DFT results

When an O atom (bonded to 1 In, 1 Ga and 1 Zn; 2.99 Å from the defect) at interstitial H (charge -1; as H on metal; nearest metals Zn at 1.7 Å, Zn at 1.7 Å, Ga at 3.3 Å, Zn at 3.5 Å and In at 3.7 Å) in low-density a-InGaZnO4 model with ρ = 5.53 g·cm⁻³ is calculated with r2SCAN meta-GGA (remark: not checked against measurements; a learned potential made the glass; usually not the lowest form at this charge; without the cell's charged background, about 0.2 eV higher per unit of positive charge; with the core hole its sign may differ), the initial-state O 1s core-level binding energy shift relative to the O average in the defect-free film is -0.85 eV and the initial-state ΔBE(O 1s) vs. the same atom without the defect is -0.38 eV.
We ran r2SCAN meta-GGA on an O atom (bonded to 2 In, 1 Ga and 1 Zn; 3.94 Å from the defect) at an O vacancy (charge 0; the missing O was bonded to 2 In and 1 Ga; nearest metals Ga at 1.6 Å, In at 1.9 Å, In at 2.6 Å, Zn at 2.7 Å and Zn at 2.9 Å) in amorphous multicomponent oxide with In, Ga and Zn cations in a mole ratio of 2:1:1 (remark: not checked against measurements; a learned potential made the glass; with the core hole its sign may differ) and found that its initial-state O 1s core-level binding energy shift relative to the O average in the defect-free film is -0.25 eV and its initial-state ΔBE(O 1s) vs. the same atom without the defect is -0.11 eV.